compound  system  theory  remark  C_Q(¹⁷O) [MHz]  EFG tensor asymmetry
amorphous In-Ga oxide (In:Ga = 1:5)  O atom (bonded to 1 In and 2 Ga; 1.79 Å from the defect) at interstitial H (charge -1; as a hydroxyl; nearest metals Ga at 2.4 Å, In at 2.6 Å, Ga at 2.7 Å, Ga at 2.9 Å and Ga at 2.9 Å)  r²SCAN  such values missed their lab check; a learned potential made the glass; metals trap two of the electrons, and in HSE06 such forms are almost never as stable as charge +1  -3.65  0.81